First-principles data

* Ca2ThSi8O20 (I422), O vacancy, site 16k at 0.05 0.25 0.37: r2SCAN with HSE06 band edges (remark: further charges may be stable) (2+/0) thermodynamic transition level above the valence band edge 2.74 eV, (2+/0) thermodynamic transition level below the conduction band edge 4.05 eV
* ferroelectric orthorhombic hafnium dioxide, Si_Hf–N_O center: PBE0 (3+/+) thermodynamic transition level above the valence band edge 2.56 eV, (+/-) thermodynamic transition level above the valence band edge 2.71 eV
* BaSn (Cmcm), (001) surface, ending in BaSn over BaSn: r2SCAN meta-GGA outward shift δz of outer Ba atoms with respect to mid-slab 0.23 Å, outward shift δz of outer Sn atoms with respect to mid-slab 0.00 Å
* Co3Si4(010) slab (C2/m, monoclinic), Co3Si4-terminated, with Co3Si4 beneath: r2SCAN meta-GGA work function 4.95 eV
* CoGa3 (P42/mnm), (111) surface, ending in half a plane of Ga over Ga: r2SCAN meta-GGA tensile surface stress τ averaged over in-plane directions 2.0 N/m
* příbramite (CuSbSe2) (Pnma), F on Se's site, site 4c at 0.38 0.25 0.6, in the growth that favours it most: r2SCAN+rVV10 with HSE06 band edges ΔE_f(q = +1) with the Fermi energy at the VBM 0.65 eV, ΔE_f(q = 0) with the Fermi energy at the VBM 1.78 eV, ΔE_f(q = -1) with the Fermi energy at the VBM 2.20 eV
* AuAgO2 (P21/c, monoclinic), Sr_Ag: r2SCAN with HSE06 band edges (+/0) thermodynamic transition level above the valence band edge 1.73 eV, (+/0) thermodynamic transition level below the conduction band edge 0.08 eV
* ordered In0.25Ga0.75N (P3m1, trigonal), V_In: r2SCAN with HSE06 band edges (remark: further charges may be stable) unpaired electron number in the q = +2 state 1, unpaired electron number in the q = +1 state 0.00, unpaired electron number in the q = 0 state 1
* ordered Ta0.5Nb2.5C2(001) slab (C2/m, monoclinic), Nb-terminated, with C beneath: r2SCAN meta-GGA work function 4.03 eV
* hafnium orthosilicate (I41/amd, tetragonal), H_i–P_Si center: r2SCAN meta-GGA (2+/0) thermodynamic transition level above the valence band edge 3.35 eV, (0/2-) thermodynamic transition level above the valence band edge 5.12 eV
* InTm2Na3Se6 (C2/m, monoclinic), V_Tm: r2SCAN+rVV10 with HSE06 band edges (remark: further charges may be stable) number of unpaired electrons outside 4f shells in charge state +3 0.00, number of unpaired electrons outside 4f shells in charge state +2 1, number of unpaired electrons outside 4f shells in charge state +1 0.00, number of unpaired electrons outside 4f shells in charge state -2 1, number of unpaired electrons outside 4f shells in charge state -3 0.00
* BN (P63/mmc), Ag migration by the interstitial mechanism, hexagonal, charge +1: HSE06 hybrid DFT migration energy for two-dimensional diffusion in the (0 0 1) plane 0.04 eV